Calculated properties

CaScZn4 (F-43m) was studied in WC, where its density of states within about 0.4 eV of the Fermi level equals 0.574 states/eV per atom.

Se substituting for S (next to 3 Cu and 1 Ge) in Cu2GeS3 (Imm2) (1 in 15) was studied in DFT (LDA), where its density of states within about 0.4 eV of the Fermi level equals 0.154 states/eV per atom.

Pd₂Co₇Fe₃ (Pmmm, no. 47) was studied in hybrid DFT (HSE06) (remark: doubtful: the cells may be in different spin or electronic states, so their differences needn't come from the stated change), where its density of states within about 0.4 eV of the Fermi level equals 0.385 states/eV per atom and its spin polarisation near the Fermi level equals -42.60 %.

Within DFT-PBEsol, Pd13Al9 (P-3m1) is found to have a density of states within about 0.4 eV of the Fermi level of 0.313 states/eV per atom.

Within r²SCAN+rVV10, Ni on the Cu site in InCuPtMg (F4̄3m, no. 216) (sublattice concentration 1/8) is found to have a density of states within about 0.4 eV of the Fermi level of 0.306 states/eV per atom.

Zn₂HfY (P4/mmm, no. 123) was studied in r²SCAN+rVV10, where its density of states within about 0.4 eV of the Fermi level equals 0.618 states/eV per atom.

Within DFT-PBEsol, MnCuBaSe₃ (Cmcm, no. 63) is found to have a density of states within about 0.4 eV of the Fermi level of 0.388 states/eV per atom, a spin polarisation near the Fermi level of 75.85 %, a shear modulus (Hill average) of 21.00 GPa, a Young's modulus (Hill average) of 55.99 GPa, a largest spin moment on one atom of 3.840 μB and a Poisson's ratio (Hill average) of 0.333.

Within DFT-PBEsol, Co on the Cu site in Ga₈Cu₄Y (C2/m, no. 12) (sublattice concentration 1/8) is found to have a density of states within about 0.4 eV of the Fermi level of 0.304 states/eV per atom.

Cu on the Pd site in InNiPdMg (F4̄3m, no. 216) (doped with 12.5% copper) was studied in DFT (r2SCAN), where its density of states within about 0.4 eV of the Fermi level equals 0.477 states/eV per atom.

Ga substituting for Ge in MgPt7Ge2Bi2 (Fmmm) (1 in 4) was studied in DFT-PBEsol, where its density of states within about 0.4 eV of the Fermi level equals 0.566 states/eV per atom.

Within r²SCAN+SOC, a neutral Rh vacancy defect (next to 8 Ir and 4 Rh) in Rh₃Ir₅ (Cmmm, no. 65) (32-site supercell) is found to have a density of states within about 0.4 eV of the Fermi level of 1.038 states/eV per atom.

Within MGGAC, a neutral Rh interstitial in Rh₄Mg₈Ca (C2/m, no. 12) (26-site supercell) is found to have a density of states within about 0.4 eV of the Fermi level of 0.474 states/eV per atom.